AuCuSn2 [P-6m2], neutral Au antisite on the Sn site (next to 3 Au and 3 Cu), 32-atom cell, μ_i = μ_i(pure element) | MACE-MPA-0 (machine-learned potential) | formation energy: 0.38 eV
zinc blende AlAs [F-43m], neutral Al antisite on the As site, 32-atom host supercell | r2SCAN (remark: doubtful) | net spin moment of the cell: 2 μB
ordered GaSe0.5S0.5 [P3m1], 2D sheet, 2-layer stack | LDA (remark: doubtful) | ionization potential: 6.06 eV
MnTe, (110) film, about 10 Å thick, with Zn for the outermost Mn | PBEsol | calculated band gap: 0.00 eV
ordered GaTe0.5Se0.5, 2D sheet | PBEsol+SOC | calculated band gap: 0.95 eV
Ga2AlAs3 [Pm], neutral Ga-on-Al antisite (site 2 of 2), 24-atom cell | mBJ | calculated widest gap near the Fermi level: 1.433 eV | calculated gap between filled and empty levels: 1.433 eV
Cd2Te3Zn [P3m1], neutral vacant Zn site (site 2 of 2), 36-atom cell, μ_i = μ_i(pure element) | PBE | formation energy: 2.40 eV
HfSi4TiZr2 [Pm], neutral vacant Ti site, 32-atom cell, μ_i = μ_i(pure element) | SevenNet-0 (machine-learned potential) | formation energy: 2.83 eV
Ti2Ni2PtSi [P21/m] | PBEsol | density of states within about 0.4 eV of the Fermi level: 0.800 states/eV per atom
Co3NiSi8 [I4/mmm], Cu atom occupying a Ni lattice site, substituted fraction x = 1/4 | r2SCAN | substitution energy: 1.45 eV
Sr2MgWO6 [I4/m], (100) surface, 11.1 Å film | PBEsol | ionization potential: 5.47 eV
Rb2HfI6 [Fm-3m] | PBE | volume: 45.9 Å³/atom
Ge-III, (001) face, H-terminated 5.3 Å slab | HSE06@PBE | ionization potential: 5.60 eV
HfO8TaTi2 [Cmm2] | r2SCAN | largest spin moment on one atom: 0.416 μB
ordered Sr0.5Ca0.5Br2 [R-3m], (11-20) face, d_slab = 7.8 Å | RPBE (remark: doubtful: it includes the strain energy of another functional's geometry) | surface energy: 0.13 J/m2
AsSSe2Tl3 [Cm] | PET-OMAD-S (machine-learned potential) | formation energy: -0.26 eV/atom